DFT results

Task: estimate the r2SCAN result for cubic In₃GaSb₄ (P4̄3m, #215).
Answer: volume 33.6 Å³ per atom

Q: What does LDA give for tetragonal HfZrGe₂ (P4/mmm, #123)?
A: The volume is 19.1 Å³ per atom.

Task: estimate the SOGGA result for trigonal SrMg₂AsP (P3m1, #156) (1 + 1 superlattice).
Answer: volume 23.5 Å³ per atom

Q: What does HSE06 give for trigonal Hf₃GeSn₂ (P3m1, #156)?
A: The volume is 25.0 Å³ per atom.